Computed values

With HSE06 with spin-orbit coupling, we obtain for Sr4Sb2O in #107 a minimum direct gap minus fundamental gap from HSE06 with spin-orbit coupling of 0.13 eV and a decrease in the HSE06 bandgap on including SOC of 0.19 eV.

With r2SCAN, we obtain for Au8Ge5P11 in #1 an E_f of -0.11 eV atom⁻¹.